Simulation summary

Crystal & Symmetry & Method & Density of states within about 0.2 eV of the Fermi level [states/eV per atom] \\
\hline
ZrWGe$_2$Si$_2$ & No. 12 & AM05 & 0.299 \\
Ag4Hg & Immm & DFT (r2SCAN) & 0.262 \\